Computed values

| crystal | space group | case | theory | remark | result |
|---|---|---|---|---|---|
| amorphous InGaZnO4 | - | O atom (neighbours Ga at 1.85 Å (which has 4 O), Zn at 1.95 Å (5 O), Ga at 2.00 Å (5 O)), defect-free, quenched sample 6, 1 eV broadening, energy scale calibrated to ZnO's measured peak | r²SCAN with half a core hole | such values missed their lab check; a learned potential made the glass | E_onset (O K-edge, σ = 0.25 Mb) 531.95 eV; centroid energy of the O K-edge absorption spectrum between 528 and 548 eV 539.15 eV; location of the 1st of 3 maxima in the O K-edge absorption cross-section 534.9 eV; energy of the 2nd of 3 peaks in the O K-edge XANES 539.0 eV; E_peak (O K-edge absorption, peak 3 of 3) 542.9 eV |
| zirconium monocarbide (ZrC) | Fm-3m | (211)-oriented surface, 15.4 Å slab, relaxed in the 1×1 cell, a cut that shares one atomic plane's atoms between the two sides, with C outermost on one side and Zr on the other, on the side cut with Zr outermost, for the C atom 1.68 Å below the outermost atom | r2SCAN | may depend on the slab's thickness; a molecule has left the face, so the crystal has begun to decompose; r2SCAN probably overstates the clean faces' magnetism | outward displacement from the ideal bulk position 0.07 Å; in-plane displacement from the bulk position 0.02 Å; Bader charge -2.11 e; closest C-Zr contact 2.222 Å; on-site magnetic moment m 0.03 μ_B |
| an isolated pair of neutral H and Fe atoms | - | lowest electronic state found, spin-unrestricted | scalar-relativistic r²SCAN | - | mean-square total spin ⟨S²⟩ at a distance of 0.6 Å 3.76; mean-square total spin ⟨S²⟩ at a distance of 0.7 Å 3.76; mean-square total spin ⟨S²⟩ at a distance of 0.8 Å 3.76; mean-square total spin ⟨S²⟩ at a distance of 0.9 Å 3.77; mean-square total spin ⟨S²⟩ at a distance of 1 Å 3.77; mean-square total spin ⟨S²⟩ at a distance of 1.1 Å 3.77 |
| Zn2SiO4 glass | - | reaction Si-O + HF → Si-F + H-O of one molecule with one Si-O bond, one scissile bond (1.64 Å, chosen for a low TS), attacked Si center bound to 4 O, leaving-group O to 1 Si and 2 Zn at 108° and 125° to the scissile bond | r²SCAN on r²SCAN+rVV10 geometries | barely checked against measurements; a learned potential made the glass; other bonds change too; probably about 0.2 eV too low, to judge by coupled cluster on molecules; the search is unsure in glasses with a metal; the molecule is no longer intact at the start; a higher saddle may lie on the way | activation energy relative to the molecule's lowest-energy state next to the bond 0.60 eV |
| a-In–Ga–Zn–O with cation ratio In:Ga:Zn = 1:1:2 | - | O atom (bonded to 2 In, 1 Ga and 1 Zn at 1.87 to 2.44 Å), defect-free, melt-quenched sample 5 | LAK on r²SCAN geometries | such values missed their lab check; a learned potential made the glass | electric quadrupole coupling constant C_Q of the O-17 nucleus 4.54 MHz |
| Sc-doped t-Hf0.5Zr0.5O2 (P42/nmc) with 6.25% cation substitution, 1.56% charge-compensating and 1.56% uncompensated O vacancies per O site | - | fully relaxed, single Hf15Zr15Sc2O62 SQS | r²SCAN+rVV10 | - | mean Bader charge on Sc atoms 2.12 e; mean Bader charge on Hf atoms 2.73 e; mean Bader charge on Zr atoms 2.62 e; mean Bader charge on O atoms -1.36 e |
| gaseous CrBr4 | - | name: chromium tetrabromide | ωB97M-V without VV10//ωB97X-D3(BJ) | not checked against measurements | mean static electronic polarisability 19.3 Å3 |
| wurtzite GaN with Be on 25% of the cation sites and Sn on 25% of the cation sites | - | stress-free, one quasi-random Ga24Be12Sn12N48 cell | HSE06 | not checked against measurements | electromechanical coupling factor kt² 3.0 % |
| zinc(II) oxide (ZnO) | - | Pt substituting for Zn (PtZn), charge +2, spin 1, about C3v symmetry, nucleus: Pt with 5 O at 2.00 to 2.03 Å, part of the defect and with the most spin | HSE06 | transition-metal guests' couplings missed their lab check; the ground state is unsure; much of the isotropic part may be the PAW potential's error; the orbital term is left out, and may be large | isotropic hfcc for ¹⁹⁵Pt -1226 MHz |
| LaCl3 + AsH3 dissociation channel of the isolated LaCl3(AsH3) molecule | - | - | PBE0-D3(BJ)//ωB97X-D3(BJ) | not checked against measurements | D_0 0.59 eV |
| SiI3OC(CH3)(CHC(CH3)(O)) adsorbed on Si-terminated IrSi(011) (axes b < a < c) | - | - | r²SCAN+rVV10//rev-vdW-DF2 | the same calculation in rev-vdW-DF2 missed its lab check on binding energies; a lower, chelated state may have been missed | harmonic ΔG_ads at 200 °C, 10 Pa -1.32 eV; harmonic ΔG_ads at 300 °C, 10 Pa -0.99 eV; harmonic ΔG_ads at 400 °C, 10 Pa -0.67 eV |
| Ga2O3 in the amorphous phase | - | Ga atom (bonded to 5 O at 1.90 to 1.98 Å), defect-free, melt-quenched sample 4 | HSE06 on r²SCAN geometries | such values missed their lab check; a learned potential made the glass | nuclear quadrupole coupling constant C_Q of ⁷¹Ga 31.8 MHz |
| gas-phase dissociative electron attachment e⁻ + AlMe3(OH2) → AlMe3⁻ + H2O | - | - | CCSD(T)//ωB97X-D3(BJ) | not checked against measurements | reaction threshold energy from thermochemistry at 0 K 0.69 eV |
| Rh | Fm-3m | Sc on Rh's site | PBEsol | this method missed its lab check | ΔE^f (hydrostatic, ΔV/V_0 = -1.5%) 107 meV; ΔE^f (hydrostatic, ΔV/V_0 = +1.5%) -108 meV; change in defect formation energy at -2% biaxial strain in the (111) plane 201 meV; change in defect formation energy at +2% biaxial strain in the (111) plane -218 meV; ΔE_f at -1% strain under uniaxial stress along [100] 26 meV; ΔE_f at +1% strain under uniaxial stress along [100] -30 meV |
| bare Cu(111) | - | reaction RuCp2 → C10H9Ru* + H* (by C-H scission; RuCp2 = bis(cyclopentadienyl)ruthenium) at a full inhibitor layer of ethanol (bound by EtOH → C2H5O* + ½ H2; 4.7 per nm²), 1.48 nm² cell | r²SCAN+rVV10 | an unconfirmed saddle; the inhibitors move aside, over an unknown barrier | QTAIM charge of the reacting C atom at the transition state -0.30 e; QTAIM charge of the reacting H atom at the transition state -0.08 e |
| F/Si(100)-(2×1) with F-Si-Si-F dimers | - | etch step (*Si)2(*SiF)Si• + CH3Cl(g) → (*Si)2(*SiF)SiCl + CH3(g) (the dangling bond taking Cl from CH3Cl), simulation box with 1.18 nm² in-plane area | RPBE//r²SCAN+rVV10 | r2SCAN+rVV10 missed its lab check on barriers; semilocal DFT tends to lower or remove radicals' barriers | activation energy from the adsorbed state 0.06 eV; E_TS (relative to separated reactants) 0.29 eV; activation energy of the reverse reaction starting from the adsorbed products 0.43 eV; overall reaction barrier, taken as the greatest climb from any state to a later one on the energy profile including desorption 0.29 eV |
| [SiF4(OH)]- (solvent: water) | - | trigonal-bipyramidal geometry, singlet state | B3LYP-D4/C-PCM with no outer waters | - | length of the shortest Si–F bond 1.641 Å; longest Si–F bond 1.703 Å; silicon–hydroxide bond length 1.662 Å |
| eighth transition state in the aqueous cleavage of the Si-N bond of Si(NH2)3-NHSi(CH3)3 (a cluster model of SiCN) by H3PO4 | - | 3 further explicit waters, etchant at 1 mol/L, associative path; at this point: H transfer | B3LYP-D4/C-PCM | - | length of the Si–N bond to the leaving group 1.997 Å; imaginary frequency (absolute value) 216 cm⁻¹ |
| Au on Mo's site in free-standing monolayer 2H-MoS2 | - | - | HSE06 | - | thermodynamically stable charge state with the Fermi level at mid-gap 0.00 e; maximum stable defect charge q_max 1 e; lower limit of the stable charge-state range -1 e |
| the reaction CH3NCH* → CH3N* + CH* on Si/Ti-terminated C54-TiSi2(131) (axes a < b < c) | - | - | optB88-vdW//rev-vdW-DF2 | the same calculation in rev-vdW-DF2 missed its lab check; the surface itself rearranges | activation barrier relative to the adsorbed reactant 1.17 eV |
| electron-impact ion-pair formation from gas-phase ZrF4(PH3) producing ZrF4⁻ and PH3⁺ | - | - | PBE0-D3(BJ)//ωB97X-D3(BJ) | not checked against measurements | reaction threshold energy from thermochemistry at 0 K 9.54 eV |
| substitutional N_O defect at the (100) 180° domain wall of Pca2_1 HfO2 | - | with the tetragonal pattern reversed and the polar layers in register, charge -1, defect at (0.25, 0.75, 0.25) of the non-polar parent's cell, 3-fold O site, one defect per 51 Å² of wall, wall moving with oxygen crossing the cation plane | HSE06 on r²SCAN+rVV10 geometries | not checked against measurements; uncorrected for its images' field, which can attract the wall | domain-wall step barrier through the defect, easier direction 0.055 eV; E_a for the wall step through the defect, harder direction 0.265 eV; maximum cumulative energy rise as the domain wall passes the defect, easier direction 0.209 eV; overall activation energy for the domain wall to cross the defect, harder direction 0.265 eV |
| ZrTi2O | Cmmm | relaxed using the r2SCAN functional, c the shortest axis and b the longest | LAK | - | ballistic conductance per unit area across the (001) plane 0.359 ×10¹⁵ S/m²; ballistic conductance per unit area across the (100) plane 0.588 ×10¹⁵ S/m²; ballistic conductance per unit area across the (010) plane 0.507 ×10¹⁵ S/m²; ballistic conductance per unit area across the (110) plane 0.570 ×10¹⁵ S/m²; ballistic conductance per unit area across the (101) plane 0.465 ×10¹⁵ S/m²; ballistic conductance per unit area across the (011) plane 0.394 ×10¹⁵ S/m² |
| the first transition state in the aqueous cleavage of the Si-Si bond of Si(SiH3)(SnH3)(OH)-SiH3 (a cluster model of SiGeSn) by F⁻ | - | 3 further explicit waters, etchant at 1 mol/L, associative path; at this point: Si-F forms | B3LYP-D4/C-PCM | - | Si-Si bond distance (bond to the leaving group) 2.346 Å; imaginary frequency (absolute value) 116 cm⁻¹; forming Si–F bond distance 2.173 Å; angle between the incoming and leaving groups at the reaction center 80 degrees |